{"compound": "Co5Ga3", "space_group": "Immm", "method": "r²SCAN", "remark": "the magnetic order is undecided", "net magnetization [Bohr magnetons per atom]": 0.65}
{"compound": "PtIr₂Cr", "space_group": "No. 152", "method": "r²SCAN", "net magnetization [Bohr magnetons per atom]": 0.47}
{"compound": "TlZn₄KSb₄", "space_group": "No. 23", "method": "r²SCAN", "net magnetization [Bohr magnetons per atom]": 0.00}
{"compound": "alpha-chromic phosphate", "method": "r²SCAN+U", "net magnetization [Bohr magnetons per atom]": 0.00}
{"compound": "Nb₃NaSe₆", "space_group": "No. 189", "method": "r²SCAN+rVV10", "net magnetization [Bohr magnetons per atom]": 0.00}
{"compound": "W₄VS₈Cl₂", "space_group": "No. 156", "method": "r²SCAN+rVV10", "net magnetization [Bohr magnetons per atom]": 0.00}
{"compound": "tin hypothiodiphosphate (Sn₂P₂S₆)", "space_group": "No. 8", "method": "r²SCAN+rVV10", "net magnetization [Bohr magnetons per atom]": 0.00}
{"compound": "Ru₃Co₃Ca₂B₄", "space_group": "No. 44", "method": "r²SCAN", "net magnetization [Bohr magnetons per atom]": 0.06}
{"compound": "Cu₅Rb₂S₆", "space_group": "No. 115", "method": "r²SCAN", "net magnetization [Bohr magnetons per atom]": 0.00}
{"compound": "delta-aluminum oxide hydroxide", "space_group": "No. 31", "method": "optB86b-vdW", "net magnetization [Bohr magnetons per atom]": 0.00}
{"compound": "dipotassium ditelluride (KTe)", "space_group": "No. 194", "method": "r²SCAN", "net magnetization [Bohr magnetons per atom]": 0.00}
{"compound": "BePaGe", "space_group": "No. 194", "method": "GGA-PBEsol", "net magnetization [Bohr magnetons per atom]": 0.00}
{"compound": "AlEu₂SiO₆", "space_group": "No. 139", "method": "r²SCAN", "remark": "the magnetic order is undecided", "net magnetization [Bohr magnetons per atom]": 1.30}
{"compound": "silver bismuth disulfide (AgBiS₂)", "space_group": "No. 227", "method": "r²SCAN", "net magnetization [Bohr magnetons per atom]": 0.00}
{"compound": "OsZnS₃", "space_group": "No. 26", "method": "r²SCAN", "net magnetization [Bohr magnetons per atom]": 0.00}
{"compound": "tetragonal Pb₂CsBr₅", "method": "GGA-PBE", "net magnetization [Bohr magnetons per atom]": 0.00}
{"compound": "CsAsO₃", "space_group": "No. 20", "method": "r²SCAN", "net magnetization [Bohr magnetons per atom]": 0.00}
{"compound": "CrNiLi₂O₄", "space_group": "No. 74", "method": "r²SCAN", "remark": "the magnetic order is undecided", "net magnetization [Bohr magnetons per atom]": 0.50}
{"compound": "YU2S2", "space_group": "R-3m", "method": "r²SCAN", "remark": "the magnetic order is undecided", "net magnetization [Bohr magnetons per atom]": 0.00}
{"compound": "ordered PI₁.₅Cl₅.₅", "space_group": "No. 8", "method": "r²SCAN+D4", "net magnetization [Bohr magnetons per atom]": 0.00}
{"compound": "AcCuS2", "space_group": "Cmc21", "method": "r²SCAN", "net magnetization [Bohr magnetons per atom]": 0.00}
{"compound": "Sn₄AuPt₃Rb", "space_group": "No. 8", "method": "r²SCAN", "net magnetization [Bohr magnetons per atom]": 0.00}
{"compound": "Pd5Cl14", "space_group": "C2/m", "method": "r²SCAN+rVV10", "net magnetization [Bohr magnetons per atom]": 0.00}
{"compound": "TiTeI₂", "space_group": "No. 12", "method": "HSE", "net magnetization [Bohr magnetons per atom]": 0.00}
{"compound": "NbAlCl₈", "space_group": "No. 63", "method": "r²SCAN+D4", "net magnetization [Bohr magnetons per atom]": 0.00}
{"compound": "Cr3MnZnB5", "space_group": "Cmcm", "method": "r²SCAN", "net magnetization [Bohr magnetons per atom]": 0.15}
{"compound": "calcium zirconium selenide (CaZrSe₃)", "space_group": "No. 62", "method": "r²SCAN", "net magnetization [Bohr magnetons per atom]": 0.00}
{"compound": "Co₄Mg₂GeO₈", "space_group": "No. 139", "method": "r²SCAN+U", "net magnetization [Bohr magnetons per atom]": 0.00}
{"compound": "paraelectric hexagonal YMO", "method": "r²SCAN+U", "net magnetization [Bohr magnetons per atom]": 0.00, "observed": "YMnO3 (hexagonal, P63cm): saturation moment per atom = 0.04 μB (in a saturating field, average per Mn over oxygen-deficient strained film on Al2O3 with coexisting ferromagnetic and antiferromagnetic regions, SQUID magnetometry)"}
{"compound": "Ga₃Te₄I₂Br₉", "space_group": "No. 1", "method": "r²SCAN+rVV10", "net magnetization [Bohr magnetons per atom]": 0.00}
{"compound": "actinium(III) sulfide (Ac₂S₃)", "space_group": "No. 164", "method": "r²SCAN+rVV10", "net magnetization [Bohr magnetons per atom]": 0.00}
{"compound": "Al₃PtCo₃Fe", "space_group": "No. 166", "method": "r²SCAN", "net magnetization [Bohr magnetons per atom]": 0.75}